PbCoRuO$_{6}$ (space group P312, #149), at 6 gigapascals | r²SCAN | magnetic moment per atom 0.33 μB/atom
Hg$_{2}$Cd$_{2}$SeTe$_{3}$ (space group P3m1, #156) | r²SCAN | V/N 33.9 Å³/atom